First-principles data

We ran PBEsol on KCaI₂Br (space group P1, #1) and found that its lowest optical phonon at the zone centre (negative if imaginary) is 28.71 cm⁻¹, its mean electronic relative permittivity is 3.148 and its long-wavelength refractive index (mean over directions) is 1.774.
When ω-niobium is calculated with HSE06, the computed band gap is 0.00 eV. Experiment gives Nb (phase not stated) a band gap of 0 eV (a metal, no gap).
We ran LDA on TaRuCoMg (space group F4̄3m, #216) (at the lattice parameters of TaRuCoZn) and found that its density of states within about 0.2 eV of the Fermi level is 0.183 states/eV per atom, its mean Fermi velocity is 4.065 10⁵ m/s and its largest spin moment on one atom is 0.000 μB.
We ran PBEsol on Fe2SnGe (space group Fm-3m) (remark: without LO-TO splitting) and found that its highest zone-center phonon is 222 cm-1.
We ran optB86b-vdW on MoVIr₂ (space group P4/mmm, #123) (at the lattice parameters of NbVIr₂) and found that its density of states within about 0.2 eV of the Fermi level is 0.939 states/eV per atom and its mean Fermi velocity is 4.095 10⁵ m/s.
When Ti₂Bi₅Se₁₂ (space group C2/m, #12) is calculated with r2SCAN, the mean distance from the Se site to its first shell of neighbours is 2.796 Å.
We ran WC on B₂SbAs (space group P4̄m2, #115) and found that its volume is 15.7 Å³/atom.
When Ba2BiNbO6 (space group C2/m) is calculated with r2SCAN+D3(BJ) (remark: without LO-TO splitting), the highest zone-center phonon is 759 cm-1.
We ran PET-OMAD-S+D3(BJ) (machine-learned potential) on LaTaO4 (space group I41/amd) and found that its mean lattice thermal conductivity at 300 K is 2.675 W/(m K), its lattice thermal conductivity across the c axis at 300 K is 2.451 W/(m K), its lattice thermal conductivity along the c axis at 300 K is 3.121 W/(m K) and its mean lattice thermal conductivity at 300 K with a single isotope of each element is 2.676 W/(m K).
When Mg₂ZnCdPt₂O₈ (space group Imm2, #44) (+1% [010] uniaxial strain) is calculated with PBEsol (remark: without LO-TO splitting), the highest zone-center phonon is 664 cm-1.
When FrPbF₃ (space group R3c, #161) is calculated with N12, the electron effective mass is 0.57 m_e.
When CdHfZn₄ (space group P6/mmm, #191) is calculated with r2SCAN+D3(BJ)-ATM, the density of states within about 0.2 eV of the Fermi level is 0.274 states/eV per atom.